DFT results

Calculations on CuInAsCl (R3m, No. 160) with r2SCAN+rVV10 (remark: doubtful) yield an average vF of 5.113 10⁵ m/s.

With DFT (PBEsol), we obtain for Al2PSb (R-3m) (remark: doubtful) an average vF of 10.35 10⁵ m/s.

With DFT (r2SCAN), we obtain for HfN (P63/mmc) (remark: doubtful) an average vF of 6.934 10⁵ m/s.

With DFT (PBE), we obtain for Ni2ZnCu (Fm-3m) an average vF of 5.974 10⁵ m/s.

With DFT (PBE), we obtain for Ge2Si (I4/mmm, No. 139) an average vF of 11.19 10⁵ m/s and a ΔE (vs. Cmcm phase) of 379.6 meV/atom.

With revPBE, we obtain for PtAu (P-6m2, No. 187) (+0.75% biaxial strain parallel to (0001)) an average vF of 6.755 10⁵ m/s, a strain energy per atom of 1.551 meV/atom and an average of the two in-plane principal stresses (tension taken as positive) of 2.095 GPa.

Calculations on B2 AlCo (Pm-3m, No. 221) with DFT (PBE) (remark: doubtful) yield an average vF of 2.836 10⁵ m/s and a C11 of 280.6 GPa.

With DFT (PBEsol), we obtain for CuRuCoNi (F-43m, No. 216) an average vF of 1.404 10⁵ m/s and a maximum local spin moment of 2.000 Bohr magnetons.

Calculations on InNbO2 (R-3m, No. 166) (in the ErNbO2 lattice) with DFT (PBEsol) yield an average vF of 3.049 10⁵ m/s.

With DFT-LDA, we obtain for CaTl3 (Pm-3m, No. 221) (remark: doubtful) an average vF of 8.316 10⁵ m/s.

Calculations on EuO (Fm-3m) (-0.5% uniaxial strain along [111]) with LAK yield an average vF of 1.370 10⁵ m/s, a maximum local spin moment of 6.475 Bohr magnetons, a strain energy per atom of 0.253 meV/atom and a uniaxial stress σ (positive in tension) of -0.653 GPa. When unstrained EuO (rock salt, Fm-3m) is measured, the ordered moment is 6.9 μB (for Eu).

With DFT (PBE), we obtain for Ni2CoPd (P-6m2, No. 187) an average vF of 2.656 10⁵ m/s, a spin polarisation of the electronic states near the Fermi level of -71.68 %, a maximum local spin moment of 1.814 Bohr magnetons, a direction-averaged ωp of 5.935 eV, an in-plane Drude plasma frequency of 6.365 eV and a c-axis unscreened plasma energy of 4.963 eV.

Calculations on ZnSnN2 (P-6m2) with rVV10 (remark: doubtful) yield an average vF of 2.759 10⁵ m/s.

Calculations on CuIr (P-6m2) with SCAN yield an average vF of 3.228 10⁵ m/s.

Calculations on L21 CrRu2Si with DFT (PBE) (remark: not the ground state) yield an average vF of 1.256 10⁵ m/s and a maximum local spin moment of 2.129 Bohr magnetons.

Calculations on platinum monobismuthide (Pm-3m, No. 221) with optB88-vdW (remark: doubtful) yield an average vF of 9.203 10⁵ m/s.

With revPBE, we obtain for AuTlTe2 (I-4m2, No. 119) (-1.5% biaxial strain parallel to (001)) an average vF of 6.607 10⁵ m/s.

With DFT (PBEsol), we obtain for TiCo2Be (Fm-3m, No. 225) an average vF of 3.271 10⁵ m/s.

Calculations on L10 NiCu (P4/mmm, No. 123) with DFT (r2SCAN) yield an average vF of 3.113 10⁵ m/s.

With r2SCAN+rVV10, we obtain for copper aluminum dioxide (P4/mmm, No. 123) an average vF of 1.783 10⁵ m/s.

Calculations on Eu2PtAu (Fm-3m) (+1.2% biaxial strain in the (001) plane) with DFT (PBEsol) yield an average vF of 2.189 10⁵ m/s, a maximum local spin moment of 6.518 Bohr magnetons, a strain energy per atom of 1.366 meV/atom and an average of the two in-plane principal stresses (tension taken as positive) of 1.075 GPa.

With DFT (PBE), we obtain for zirconium(III) nitride (P63/mmc, No. 194) (remark: doubtful) an average vF of 5.677 10⁵ m/s.

Calculations on cubic rhenium(VI) oxide (under uniaxial strain of +2% in the [001] direction) with DFT (PBEsol) yield an average vF of 8.446 10⁵ m/s, a strain energy per atom of 9.689 meV/atom and a uniaxial stress σ (positive in tension) of 11.71 GPa.

With RPBE, we obtain for ordered Ta0.5Nb0.5P (P-6m2, No. 187) (remark: doubtful) an average vF of 3.171 10⁵ m/s.